Calculated properties

CH3C(O)CCHC(CCH)CH(CH)CH2 adsorbed on Ru(10-15)
functional: RPBE//rev-vdW-DF2
remark: the same calculation in rev-vdW-DF2 missed its lab check
formation energy (gas-phase references: CH4, H2O, H2): 12.45 eV

binding of neutral C4H7NO4 to [TaO(OH)3(H2O)2] in water yielding [Ta(C4H5NO4)(OH)3] and 3 H2O, ligand, in any protonation state: L-aspartate
functional: ωB97M-V/C-PCM//B3LYP-D4 with no outer waters
remark: not checked against measurements, and ωB97M-V/SMD's mean absolute error on binding constants is 8.1 log units
log10 equilibrium constant (25 °C): 13.2

clean (110) surface of tungsten, reaction [C2H5O]* + Hf(NMe2)4 → NMe2* + [C2H5O]Hf(NMe2)3 (Hf(NMe2)4 = tetrakis(dimethylamido)hafnium) at a full inhibitor layer of ethanol (bound by EtOH → C2H5O* + ½ H2; 6.7 per nm²), less one molecule per cell,, 1.48 nm² surface unit cell, gas-phase pressure of 10 Pa
functional: transition-state theory on r²SCAN+rVV10
remark: not checked against measurements; from a constrained structure, not a true saddle; the reference layer relaxed to a lower form; with estimated vibrations
log10 of the pre-exponential factor for the reaction from the adsorbed state in s⁻¹ at 250 °C: 8.5
log10 of the first-order rate constant for reaction of the adsorbed species, in s⁻¹, at 250 °C: -21.7

gas-phase dissociative ionization e⁻ + AlMe3(C2H4) → AlMe3⁺ + C2H4 + 2 e⁻
functional: ωB97M-V//ωB97X-D3(BJ)
remark: not checked against measurements
thermochemical threshold Eth(0 K): 9.20 eV

Cu/Cu(100), single adatom at a close-packed step with alternating Cu and Ge edge atoms
functional: PBEsol
remark: the same calculation in r2SCAN+rVV10 missed its lab check on metal adatoms; the added element's arrangement is assumed
step-foot adsorption energy, E_ads = E(slab+atom) − E(slab) − E(atom): -3.691 eV

P at the Σ5 (210)[001] symmetric tilt grain boundary in fcc Ir, substituting for Ir, 1.21 solute atoms per nm²
functional: LAK + Landauer transport
remark: the same calculation in r2SCAN missed its lab check on pure metals' clean boundaries; may not be converged
excess specific resistance relative to the clean boundary: 0.113 fΩ m²
specific resistance: 0.598 fΩ m²
mean reflection coefficient for electrons: 54.7 %
Landauer conductance divided by cross-sectional area: 0.9150 ×10¹⁵ S/m²

amorphous InGaO_x (In/Ga = 1/1), O atom (bonded to 1 In and 2 Ga at 1.83 to 2.11 Å), undefected host, quenched structure no. 4
functional: HSE06 on r²SCAN geometries
remark: such values missed their lab check; a learned potential made the glass
¹⁷O NMR quadrupolar coupling parameter C_Q: 3.15 MHz

RhAl [Pm-3m], Mg on Al's site
functional: PBEsol
remark: not checked against measurements
formation energy relative to the most stable Mg site in the extreme Rh-rich limit, where a native defect has zero formation energy: 0.00 eV
formation energy relative to the most stable Mg site in the extreme Al-rich limit, where a native defect has zero formation energy: 0.00 eV
ΔEf relative to the most stable Mg site (midpoint chemical potentials): 0.00 eV

RuH2(PF3)4 adsorption on Ru/Si-terminated CsCl-type RuSi(110)
functional: rev-vdW-DF2
remark: this method missed its lab check on binding energies
G_ads (harmonic), 10 Pa, 200 °C: 0.63 eV
G_ads (harmonic), 10 Pa, 300 °C: 0.93 eV
G_ads (harmonic), 10 Pa, 400 °C: 1.24 eV

methylated amorphous SiO2 (a model of SiOCH), with 2.8 Si-CH3 and 1.4 OH per nm², thiophene adsorbed, 1.45 nm² cell
functional: optB88-vdW//r²SCAN+rVV10
remark: not checked against measurements; one patch of a glass that a learned potential made; the slab may have a lower form
non-dissociative adsorption energy (negative if bound): -0.72 eV

gas-phase ligand-exchange reaction NbBr5 + SiH3N(CH3)2 → Nb(N(CH3)2)Br4 + SiH3Br
functional: PBE0-D3(BJ)//ωB97X-D3(BJ)
remark: not checked against measurements
ΔH‡(298 K) relative to separated reactants on the singlet surface: 22.6 kJ/mol

gas-phase reaction TaPhF4 → TaF4 + Ph
functional: CCSD(T)//PBE0-D3(BJ)
remark: not checked against measurements
bond dissociation enthalpy at 298 K: 339.9 kJ/mol